Calculated properties

Within r2SCAN+rVV10//rev-vdW-DF2, cyclo[C(O)CCHCHCCCH2CH2] adsorbed on Ir(100) (remark: the same calculation in rev-vdW-DF2 missed its lab check) is found to have a formation energy (against H2O(g), CH4(g) and H2(g)) of 7.82 eV.